DFT (r2SCAN) gives Ba2Cr2OSe2F2 in I4/mmm an Im ε_inter at ħω = 0.5 eV of 0.02, an Im ε_inter at ħω = 0.75 eV of 0.05, an Im ε_inter at ħω = 1 eV of 0.04, an Im ε_inter at ħω = 1.25 eV of 0.06, an Im ε_inter at ħω = 1.5 eV of 0.18 and an Im ε_inter at ħω = 2 eV of 1.2.
DFT (r2SCAN) gives ZnAuCa2 in Amm2, No. 38 an Im ε_inter at ħω = 0.5 eV of 78, an Im ε_inter at ħω = 0.75 eV of 43, an Im ε_inter at ħω = 1 eV of 25, an Im ε_inter at ħω = 1.25 eV of 18, an Im ε_inter at ħω = 1.5 eV of 15 and an Im ε_inter at ħω = 2 eV of 6.5.
DFT (r2SCAN) gives CuAg2Au in I4/mmm an Im ε_inter at ħω = 0.5 eV of 88, an Im ε_inter at ħω = 0.75 eV of 27, an Im ε_inter at ħω = 1 eV of 9.9, an Im ε_inter at ħω = 1.25 eV of 4.8, an Im ε_inter at ħω = 1.5 eV of 2.6 and an Im ε_inter at ħω = 2 eV of 2.4.
DFT (r2SCAN) predicts that ZrPTe in Immm, No. 71 has an Im ε_inter at ħω = 3 eV of 14 and an Im ε_inter at ħω = 5 eV of 9.5.
r2SCAN+rVV10 gives Bi12Ni4Ba in Im-3, No. 204 an Im ε_inter at ħω = 0.5 eV of 83, an Im ε_inter at ħω = 0.75 eV of 45, an Im ε_inter at ħω = 1 eV of 40, an Im ε_inter at ħω = 1.25 eV of 46, an Im ε_inter at ħω = 1.5 eV of 41 and an Im ε_inter at ħω = 2 eV of 23.
DFT (r2SCAN) gives Zn6AuPtBa2 in Fm-3m, No. 225 an Im ε_inter at ħω = 3 eV of 15 and an Im ε_inter at ħω = 5 eV of 5.5.
DFT (r2SCAN) predicts that AuCuTa in P-6m2, No. 187 has an Im ε_inter at ħω = 3 eV of 15 and an Im ε_inter at ħω = 5 eV of 8.5.
DFT (r2SCAN) predicts that In2Pd9Te in P4/mmm, No. 123 has an Im ε_inter at ħω = 0.5 eV of 58, an Im ε_inter at ħω = 0.75 eV of 49, an Im ε_inter at ħω = 1 eV of 49, an Im ε_inter at ħω = 1.25 eV of 45, an Im ε_inter at ħω = 1.5 eV of 36 and an Im ε_inter at ħω = 2 eV of 27.
DFT (r2SCAN) gives MoNb2Ta in I4/mmm, No. 139 an Im ε_inter at ħω = 0.5 eV of 36, an Im ε_inter at ħω = 0.75 eV of 31, an Im ε_inter at ħω = 1 eV of 22, an Im ε_inter at ħω = 1.25 eV of 18, an Im ε_inter at ħω = 1.5 eV of 20 and an Im ε_inter at ħω = 2 eV of 20.
DFT (r2SCAN) predicts that InPd3Sr3 in Cmcm, No. 63 has an Im ε_inter at ħω = 0.5 eV of 71, an Im ε_inter at ħω = 0.75 eV of 51, an Im ε_inter at ħω = 1 eV of 28, an Im ε_inter at ħω = 1.25 eV of 19, an Im ε_inter at ħω = 1.5 eV of 14 and an Im ε_inter at ħω = 2 eV of 9.1.
DFT (r2SCAN) predicts that Y3Zn2In4 in C2/m has an Im ε_inter at ħω = 3 eV of 15 and an Im ε_inter at ħω = 5 eV of 7.2.
DFT (r2SCAN) gives Zn3Au2 in P-3m1, No. 164 an Im ε_inter at ħω = 0.5 eV of 24, an Im ε_inter at ħω = 0.75 eV of 27, an Im ε_inter at ħω = 1 eV of 23, an Im ε_inter at ħω = 1.25 eV of 13, an Im ε_inter at ħω = 1.5 eV of 10 and an Im ε_inter at ħω = 2 eV of 18.
DFT (r2SCAN) gives Sn3Hf5Ge in P63/mcm, No. 193 an Im ε_inter at ħω = 0.5 eV of 37, an Im ε_inter at ħω = 0.75 eV of 27, an Im ε_inter at ħω = 1 eV of 24, an Im ε_inter at ħω = 1.25 eV of 22, an Im ε_inter at ħω = 1.5 eV of 19 and an Im ε_inter at ħω = 2 eV of 21.
DFT (r2SCAN) predicts that Pd4La2As3Te in P-4m2, No. 115 has an Im ε_inter at ħω = 3 eV of 10 and an Im ε_inter at ħω = 5 eV of 8.7.
DFT (r2SCAN) gives AlGaAg2La in P4/nmm, No. 129 an Im ε_inter at ħω = 3 eV of 6.7 and an Im ε_inter at ħω = 5 eV of 7.4.
DFT (r2SCAN) gives ordered Au3In0.75Al0.25 in P4/mmm, No. 123 an Im ε_inter at ħω = 0.5 eV of 38, an Im ε_inter at ħω = 0.75 eV of 9.2, an Im ε_inter at ħω = 1 eV of 6.4, an Im ε_inter at ħω = 1.25 eV of 12, an Im ε_inter at ħω = 1.5 eV of 13 and an Im ε_inter at ħω = 2 eV of 10.